Task: estimate the r2SCAN+rVV10 result for In_Ge in free-standing puckered monolayer GeSe (remark: not checked against measurements).
Answer: formation energy when neutral (from solid In and diamond-structure Ge) -0.12 eV

Q: What does r2SCAN give for P42/nmc tetragonal HfO₂, Y on 6.25% of cation sites, compensating O vacancies on 1.56% of O sites (clamped to the polar phase's (111) plane at 0% biaxial strain, in its own lowest orientation, one quasi-random Hf30Y2O63 cell) (remark: the same calculation in r2SCAN+rVV10 missed its lab check; the tetragonal cell is distorted, and is tetragonal only on average)?
A: The mean strain-clamped static permittivity, electronic plus ionic is 39.6, the strain-clamped static relative permittivity normal to the film, c axis at about 55° to the normal is 41.2, the smallest principal component of the clamped static dielectric tensor is 19.5, the median principal value of the static relative permittivity tensor, constant strain is 47.6 and the largest principal low-frequency dielectric constant, clamped (fixed strain) is 51.7.

Q: What does ωB97M-V//ωB97X-D3(BJ) give for the gas-phase oxygen transfer CoCp(CO) + N2O → CoOCp(CO) + N2 (remark: this method missed its lab check on activation energies; part of the path wasn't followed, so the barrier may be higher)?
A: The H(TS) − H(separated reactants) at 298 K for triplet step 1 of 2 is 81.4 kJ mol⁻¹.

Task: estimate the transition-state theory on r2SCAN+rVV10 result for the reaction O-H* + benzaldehyde → O-(benzaldehyde·H)* on a-HfO₂ slab with 6.7 surface OH per nm² (1.19 nm² cell, gas at 10 Pa) (remark: this method missed its lab check on sticking probabilities; one patch of a glass that a learned potential made; the product can fall back, so it assumes a further step that takes 1 s; with estimated vibrations).
Answer: log10 of the net turnover frequency in s⁻¹ at 150 °C, neglecting competing reactions -7.7, log10 of the net turnover frequency in s⁻¹ at 250 °C, neglecting competing reactions -7.7, log10 of the net turnover frequency in s⁻¹ at 350 °C, neglecting competing reactions -8.8 and log10 of the net turnover frequency in s⁻¹ at 450 °C, neglecting competing reactions -9.6

Task: estimate the rev-vdW-DF2//r2SCAN+rVV10 result for the reaction PH2* + H* → PH* + H2(g) (elimination from an adsorbed fragment; the group's H leaves with the other site's H) at two neighbouring rebonded atoms at a step's foot (Si-PH2 and Si-H) on otherwise H-covered Si(001)-2×1 with rebonded SB steps (4.73 nm² cell) (remark: not checked against measurements; its electronic state is in doubt; the path's product lies well above the lowest; the saddle may be that of another motion).
Answer: backward barrier from the adsorbed products 0.03 eV

Task: estimate the a collision-limit estimate on ωB97M(2)//PBE0-D3(BJ) result for the gas-phase reaction SiCl3(NSi2H6) → SiCl3 + NSi2H6 (NSi2H6: disilylamido) (remark: not checked against measurements).
Answer: log₁₀ of the upper-bound high-pressure-limit rate coefficient in s⁻¹ at 200 °C -34.1, log₁₀ of the upper-bound high-pressure-limit rate coefficient in s⁻¹ at 300 °C -24.7 and log₁₀ of the upper-bound high-pressure-limit rate coefficient in s⁻¹ at 400 °C -18.1

Task: estimate the ωB97M-V//PBE0-D3(BJ) result for the gas-phase reaction Rh(acnac)3 + H2 → RhH(acnac)2 + Hacnac (acnac: 4-methylamino-3-penten-2-onato) (remark: not checked against measurements; oxidative addition wasn't searched).
Answer: ΔH^‡ at 298 K for one step, referenced to isolated reactants 178.5 kJ mol⁻¹, ΔG‡ (298 K, 1 bar), one step, relative to separated reactants 208 kJ mol⁻¹, ΔG‡ (500 K, 1 bar), one step, relative to separated reactants 229 kJ mol⁻¹ and ΔG‡ (700 K, 1 bar), one step, relative to separated reactants 250 kJ mol⁻¹

Task: estimate the r2SCAN on HSE06 geometries result for a missing Si atom (v_Si) in β-SiC (3C polytype, charge +1, spin 1/2, about C2v symmetry, nucleus: Si with 4 C at 1.87 to 1.90 Å, 3.72 Å from the atom with the most spin, mean of 2 alike) (remark: a lower, rearranged state exists; the state is in doubt; may be spin-contaminated).
Answer: Voronoi spin population of the atom -0.001 electrons

Q: What does RPBE ΔSCF on r2SCAN+rVV10 geometries give for a surface Ir atom (bonded to 9 Ir, and to S of the adsorbate; 0.1 Å above the adsorbate-free surface's top heavy atom) beside intact adsorbed EtSH on bare (111)-oriented iridium surface (coverage 0.98 per nm²) (remark: its lab check passed, but had no case like this)?
A: The Fermi-referenced Ir 4f7/2 XPS binding energy calibrated to a single measured peak is 60.68 eV and the Ir 4f7/2 relative binding energy (substrate line set to zero) is -0.13 eV.

Q: What does HSE06 give for a near-interface H-decorated C_Si defect in the polar-face SiO₂/4H-SiC stack (0.8 Å into the 4H-SiC from interface 1, the Si face, (0001), of 4H-SiC against SiO2) (remark: one site in one model)?
A: The net spin moment of the cell at charge -1 is 0.00 Bohr magnetons.

Task: estimate the r2SCAN result for a Ga atom (bonded to 4 O; 3.55 Å from the defect) at an O vacancy holding one H (charge +1; as H on metal; the missing O was bonded to 1 In and 2 Ga; nearest metals Zn at 2.0 Å, In at 2.3 Å, Ga at 2.7 Å, Ga at 3.1 Å and Ga at 3.4 Å) in a-In–Ga–Zn–O with cation ratio In:Ga:Zn = 1:4:1 (remark: not checked against measurements; a learned potential made the glass; includes a lasting rearrangement of the glass; without the cell's charged background, about 0.2 eV higher per unit of positive charge; with the core hole its sign may differ).
Answer: Ga 1s binding energy shift in the initial-state approximation, relative to the Ga mean in the pristine film -0.04 eV and initial-state contribution to the Ga 1s binding energy shift, referenced to the same atom with no defect present -0.06 eV

Q: What does r2SCAN+rVV10 give for atomic H adsorbed on bare Ti(0001) (coverage 0.84 per nm²) (remark: this method missed its lab check; the slab's magnetism is unchecked; the slab's magnetism is probably much exaggerated)?
A: The energy of adsorption, negative when adsorption is favorable is -3.54 eV and the adsorption energy with respect to 1/2 H₂(g) is -1.21 eV.